| Compound | Symmetry | Case | Functional | Remark | Result |
|---|---|---|---|---|---|
| α-cristobalite SiO2(101) with 4.9 single silanols per nm² | - | band of the O-H stretch of OH bonded to Hf and Si (one mode per cell) at the reacting site after the step O-Hf(NEtMe)(OH)2* + H2O → O-Hf(OH)3* + HNEtMe (earlier: Hf(NEtMe)4 binds at O-H and loses NEtMe as HNEtMe, then H2O replaces the grafted group's NEtMe with OH, releasing HNEtMe (twice)), 1.6 nm² cell | r²SCAN+rVV10 | not checked against measurements; the product may have lower forms | infrared band strength per cell for out-of-plane polarisation 13 km/mol |
| third intermediate in the aqueous cleavage of the Si-Si bond of SiF3-Si(SiH3)(GeH3)2 (a cluster model of SiGe) by HF2⁻ | - | 3 further explicit waters, etchant at 1 mol/L, associative path; at this point: with the bond broken and a new group on the center | B3LYP-D4/C-PCM | - | length of the Si–Si bond to the leaving group 4.635 angstrom |
| CH3F on the Si-terminated (110) surface of Mo5Si3 | - | - | RPBE//rev-vdW-DF2 | the same calculation in rev-vdW-DF2 missed its lab check | E_ad (negative = bound) 0.14 eV; formation energy w.r.t. CH4(g) + HF(g) + H2(g) 1.35 eV |
| La,Nb-codoped polar orthorhombic HfO2 (Pca2₁) with 6.25% La and 6.25% Nb on the cation sites | - | biaxially strained (0%) (001) film, single Hf28La2Nb2O64 SQS, coherent polarization reversal through the tetragonal structure | DFT (PBEsol) | the same calculation in r2SCAN+rVV10 missed its lab check; real films switch at far lower fields | intrinsic coercive field from max. dE/dP along the path, forward switching 12.3 MV/cm; intrinsic coercive field from max. dE/dP along the path, backward switching 13.4 MV/cm |
| the reactant complex of the gas-phase oxidative addition Rh(Me-amd)(CO)2 + HI → RhH(Me-amd)I(CO)2 | - | singlet; Me-amd: N,N'-dimethylacetamidinate | PBE0-D3(BJ)//ωB97X-D3(BJ) | not checked against measurements | H_rel (298 K, separated reactants as zero) -44.9 kJ/mol |
| amorphous Ga-Zn-O with Ga:Zn = 2:1 | - | Zn atom (bonded to 6 O; 3.60 Å from the defect) at interstitial H (charge -1; as H on metal; nearest metals Ga at 1.5 Å, Zn at 2.4 Å, Ga at 2.5 Å, Ga at 2.9 Å and Ga at 3.3 Å) | DFT (r2SCAN) | such values missed their lab check; a learned potential made the glass; usually not the lowest form at this charge | ⁶⁷Zn quadrupole coupling constant (C_Q) -23.8 MHz; EFG asymmetry parameter η 0.19 |
| tantalum disilicide | P6_222, No. 180 | Rh_i migration | DFT (r2SCAN) | - | m_Rh at the TS 0 μ_B; saddle-point relaxation volume 20.1 Å3; minimum Rh-Si distance at the transition state 2.17 angstrom; minimum Rh-Ta distance at the transition state 2.60 angstrom |
| baddeleyite (zirconia) | - | H_i-La_Zr complex, most stable configuration of each charge state | hybrid DFT (HSE06) | not checked against measurements | hydrostatic strain-induced shift in formation energy for charge state q = 0 at ΔV/V = -1.5% 304 meV; hydrostatic strain-induced shift in formation energy for charge state q = 0 at ΔV/V = +1.5% -320 meV; E_form(ε_biax = -2%) − E_form(ε_biax = 0), (001) plane, q = 0 450 meV; E_form(ε_biax = +2%) − E_form(ε_biax = 0), (001) plane, q = 0 -551 meV; ΔE_f (q = 0) at -1% strain under uniaxial stress along [100] 108 meV; ΔE_f (q = 0) at +1% strain under uniaxial stress along [100] -120 meV |
| hydrogen-terminated silicon (110) with one Si-H bond per top-layer atom | - | etch step (*Si)(*SiH)2Si• + C2F6(g) → (*Si)(*SiH)2SiF + CF3(CF2)(g) (the dangling bond taking F from C2F6), cell area 1.25 nm² | RPBE//r²SCAN+rVV10 | r2SCAN+rVV10 missed its lab check on barriers; semilocal DFT tends to lower or remove radicals' barriers | activation barrier relative to the adsorbed reactants 1.07 eV; transition-state energy relative to the separated reactants 1.12 eV; backward activation energy E_a,b (adsorbed products as reference) 1.49 eV; overall energy barrier (largest increase from any state to a subsequent one, including desorption) 1.12 eV |
| Si2N2O | Cmc21 | F on O's site next to F on O's site, charge -1, spin 1/2, about Cs symmetry, nucleus: N with 3 Si at 1.71 to 1.80 Å, 1.8 Å from the atom with the most spin, mean of 2 alike | PBEsol on HSE06 geometries | this charge is never the stable one | a_iso(¹⁴N) 19.2 MHz; axial part b of the ¹⁴N hyperfine interaction (A∥ = a_iso + 2b) 2.13 MHz; quadrupolar coupling constant C_Q for nitrogen-14 -2.09 MHz; net spin within the atom's Voronoi cell 0.054 electrons |
| amorphous In-Ga-O with In:Ga = 1:2 | - | O atom (bonded to 1 In and 2 Ga; 3.10 Å from the defect) at interstitial H (charge -1; as a hydroxyl; nearest metals Ga at 2.5 Å, In at 2.7 Å, Ga at 2.8 Å, Ga at 3.0 Å and In at 3.1 Å) | HSE06 on r²SCAN geometries | such values missed their lab check; a learned potential made the glass; metals trap two of the electrons, and in HSE06 such forms are almost never as stable as charge +1 | oxygen-17 quadrupolar coupling C_Q 4.62 MHz |
| the reaction HCl* → Cl* + H* on Si-terminated IrSi(011) (axes b < a < c) precovered with 12.7 F per nm² | - | 1.57 nm² cell | optB88-vdW//rev-vdW-DF2 | the same calculation in rev-vdW-DF2 missed its lab check on clean surfaces' barriers; the layer has a lower arrangement that the search missed; the surface itself rearranges; counts from the reactant's rearranged layer; the search may have missed a lower arrangement of the layer; may include a further rebuilding of the surface; the layer is metastable; any barrier to entering the layer is left out; only an estimate, as no saddle converged | TS energy vs. gas-phase reactant -0.01 eV |
| interstitial La in Si-rich a-SiN:H (13 at.% H) | - | defect charge +2, E_F at mid-gap, mean over cells (lowest-energy site in each) | DFT (r2SCAN) | not checked against measurements; the glass is a bond-switching model; charge or spin leaves the guest in some cells | solution energy relative to bulk La -0.06 eV; dissolution energy with respect to a free La atom -3.99 eV |
| bare tetragonal SrTiO3(001), TiO2-ended | - | ordered monolayer of the amine C12H27N (R-NH2 → RNH2*, R = dodecyl), 4.95 molecules/nm², 3 per cell | rev-vdW-DF2 | this kind of calculation missed its lab check; such changes were mostly too negative | work function shift ΔΦ on coating (vacuum-level step, excluding band bending) -2.89 eV |
| HfO2(-111) (monoclinic, fluorinated, F coverage 18.3 nm⁻²) | - | surface F atom (bonded to 3 Hf; 3.5 Å below the adsorbate-free surface's top heavy atom; one of 2 alike) beside intact adsorbed AlEt3, surface coverage 0.76 nm⁻² | r²SCAN+rVV10 | the surface is metastable, as it has a lower form; partly dissociated, with a bond stretched by over 18%; a bond of the surface opens | minimum F–Hf bond length 2.13 angstrom; longest F–Hf bond length 2.55 angstrom |
| amorphous In-Zn-O with In:Zn = 2:1 | - | Zn atom (bonded to 5 O; 3.43 Å from the defect) at an O vacancy (charge +2; the missing O was bonded to 3 In; nearest metals In at 1.9 Å, In at 2.2 Å, In at 2.5 Å, In at 3.0 Å and In at 3.2 Å) | HSE06 on r²SCAN geometries | such values missed their lab check; a learned potential made the glass | ⁶⁷Zn quadrupole coupling constant (C_Q) 26.4 MHz |
| amorphous multicomponent oxide with In, Ga and Zn cations in a mole ratio of 3:1:1 | - | O atom (bonded to 3 In; to 3 In and 1 Ga without the defect; 1.97 Å from the defect) at an O vacancy (charge +2; the missing O was bonded to 2 In and 1 Ga; nearest metals Ga at 2.1 Å, In at 2.2 Å, In at 2.3 Å, In at 3.2 Å and Zn at 3.3 Å) | DFT (r2SCAN) | such values missed their lab check; a learned potential made the glass; includes a lasting rearrangement of the glass | oxygen-17 quadrupolar coupling C_Q 4.85 MHz; EFG asymmetry parameter η 0.14 |
| TS1 structure for attack of H3PO4 on Si(OSiH3)(OH)2-OSiH3 (a molecular model of SiO2) leading to Si–O cleavage in water | - | 1 further explicit water, etchant at 1 mol/L, associative path; at this point: Si-O forms | ωB97M-V/SMD//B3LYP-D4 | - | WBI(Si–O_leaving) 0.64; IAO partial charge of the central Si 1.90 e; charge of the departing O atom in the intrinsic atomic orbital basis -1.03 e; Si-O Wiberg bond order (forming bond) 0.26 |
| rocksalt-structured AlN with 25% of its cation sites taken by Ca and 25% by Sn | - | no applied stress, one SQS realization with cell contents Al24Ca12Sn12N48 | DFT (PBEsol) | the same calculation in r2SCAN+rVV10 missed its lab check | energy relative to the wurtzite phase 156.2 meV per formula unit |
| amorphous In-Zn oxide (In:Zn = 1:1) | - | Zn atom (bonded to 4 O; 3.59 Å from the defect) at an O vacancy with one H 2.2 Å away (charge -1; as H on metal; the missing O was bonded to 2 In and 1 Zn; the metals nearest to the vacant site are Zn at 1.7 Å, In at 1.7 Å, In at 1.9 Å, Zn at 3.1 Å and Zn at 3.5 Å) | DFT (r2SCAN) | such values missed their lab check; a learned potential made the glass; it may ionize in a larger cell; metals trap two of the electrons, and in HSE06 such forms are almost never as stable as charge +1 | ⁶⁷Zn quadrupole coupling constant (C_Q) -20.7 MHz; EFG asymmetry parameter η 0.48 |
| H interstitial in 1:1:1 (In:Ga:Mg) amorphous In-Ga-Mg oxide | - | independent structural model 1 with 154 atoms | r²SCAN + transition-state theory | a learned potential made the glass; the activation energy is too high, to judge by measurements on In-Ga-Zn oxides; corrected for the glass's own relaxation | common logarithm of the defect's effective diffusion coefficient in cm² s⁻¹, 100 °C, E_F = E_C, trapping at charge -1 included -16.6; common logarithm of the defect's effective diffusion coefficient in cm² s⁻¹, 200 °C, E_F = E_C, trapping at charge -1 included -13.5; common logarithm of the defect's effective diffusion coefficient in cm² s⁻¹, 300 °C, E_F = E_C, trapping at charge -1 included -11.4; common logarithm of the defect's effective diffusion coefficient in cm² s⁻¹, 400 °C, E_F = E_C, trapping at charge -1 included -10.0 |
| Rh(111) clean surface | - | reaction RuO4 → RuO3* + O* (dissociative adsorption), 0.99 nm² supercell | rev-vdW-DF2//r²SCAN+rVV10 | not checked against measurements; its electronic state is in doubt; r2SCAN+rVV10's magnetism here may be an artefact | reactant adsorption energy (negative if bound) -2.93 eV; energy change on going from the separated reactants to the product -3.30 eV; best-site reaction energy, separated reactants to product (best of the sites found) -3.68 eV |
| the reaction Ru(CH3NC(CH3)NCH2)(Me-amd)(CO)2* → Ru(Me-amd)(CO)2* + CH3NC(CH3)NCH2* on Al/Ru-terminated RuAl(110) | - | Me-amd: N,N'-dimethylacetamidinate | harmonic transition-state theory on rev-vdW-DF2 | this method missed its lab check on barriers; the barrier may be far too high, as the path may not begin at the reactant's lowest pose | base-10 logarithm of the forward reaction rate constant in s⁻¹ at 200 °C 3.4; base-10 logarithm of the forward reaction rate constant in s⁻¹ at 300 °C 5.1; base-10 logarithm of the forward reaction rate constant in s⁻¹ at 400 °C 6.3; lg(k_rev/s⁻¹) at 300 °C, site-normalised, unit coverages 0.2 |
| vacant N site near the boundary between Al2SiO5 and GaN(0001) | - | 4.1 Å into the GaN from interface 1, the Ga face, (0001), of GaN against Al2SiO5, total charge +1, reaction: the N vacancy + H2 → 2 H on its cations | hybrid DFT (HSE06) | one path at one site in one model; the H2 is bound to the site; more than one step, with one saddle converged; not checked against measurements | backward barrier 1.81 eV |
| gallium nitride | - | W_Ga, charge +2, spin 1/2, about Cs symmetry, nucleus: Ga with 4 N at 1.93 to 2.03 Å, 3.28 Å from the atom with the most spin | hybrid DFT (HSE06) | - | ⁶⁹Ga quadrupolar coupling constant C_Q 23.9 MHz; EFG asymmetry parameter η 0.03; net spin within the atom's Voronoi cell 0.015 electrons; N_s↑ − N_s↓ in the atom's PAW sphere 0.005 electrons; atomic p spin population ρ_p (PAW sphere) 0.010 electrons; atomic d spin population ρ_d (PAW sphere) 0.002 electrons |
| Ta-terminated (0001) face of θ-TaN | - | ordered monolayer of the thiol C18H38S (R-SH → RS* + ½ H2, R = octadecyl), 4.48 molecules/nm², 1 per cell | rev-vdW-DF2 | - | gauche defect count of the molecular tails 0 per cell; avg. no. of bonds to substrate 3 per molecule; mean d(S_mol–Ta_surf) 2.55 angstrom |
| gas-phase ion-pair formation e⁻ + As(NEtMe)2(OH) → As(NEtMe)(OH)⁻ + NEtMe⁺ (rearranged) + e⁻ | - | - | PBE0-D3(BJ)//ωB97X-D3(BJ) | not checked against measurements | thermochemical reaction threshold ΔE(0 K) 6.92 eV |
| alpha-Al2O3 | R-3c | Os on Al's site, in its lowest form at each charge | DFT (r2SCAN) | the supercell may bias an open shell's anisotropy; not checked against measurements | strain derivative of the defect formation energy, dE_f/dε, for biaxial tension in the (001) plane, q = +1, E_F at the VBM -107 meV/%; lowest slope of formation energy vs. tensile strain among defect orientations, uniaxial stress along [100], charge +1, Fermi level at the valence band maximum -47 meV/%; formation energy change per unit tensile strain under [100] uniaxial stress, highest value over orientations, q = +1, E_F at the valence band maximum -20 meV/% |
| gallium phosphide | - | V_Ga-Cd_Ga complex, charge -2, atom: P with 2 Ga at 2.39 to 2.40 Å, 1 P at 2.45 Å and 1 Cd at 2.76 Å, 1.7 Å from the defect | DFT (r2SCAN) | - | QTAIM atomic charge of P in the ground state -0.50 e; defect-induced change in the Bader charge on phosphorus 0.30 e |
| bare Pt(111) surface | - | ordered monolayer of the phosphonic acid C11H25O4P (R-PO(OH)2 → RPO3H* + ½ H2, R = 11-hydroxyundecyl), 5 molecules/nm², 1 per cell | rev-vdW-DF2 | includes a rearrangement of the surface | gauche defect count of the molecular tails 0 per cell; avg. no. of bonds to substrate 2 per molecule; mean d(O_mol–Pt_surf) 2.17 angstrom |
| ZrN(100) from a bare start, with 4.8 N per nm² substituted, each by 3 Cl | - | reaction N(surface) + 3/2 Cl2(g) → 3 Cl(surface) + 1/2 N2(g), 0.84 nm² supercell | rev-vdW-DF2//r²SCAN+rVV10 | not checked against measurements; a rebuilt layer, which a real surface needn't reach | mean energy change of the reaction on going from zero to this coverage -4.85 eV |
| copper dialuminide | I4/mcm, No. 140 | random distribution of Sb on the Al sublattice, 2.9 defects per 100 lattice sites, i.e. 4% of the Al sublattice | DFT (PBEsol) | - | minimum interatomic distance r_min for Sb-Sb pairs 3.37 angstrom; shortest Sb–Cu distance 2.61 angstrom; shortest Sb–Al distance 2.71 angstrom; minimum interatomic distance r_min for Cu-Cu pairs 2.40 angstrom; shortest Cu–Al distance 2.50 angstrom; minimum interatomic distance r_min for Al-Al pairs 2.65 angstrom |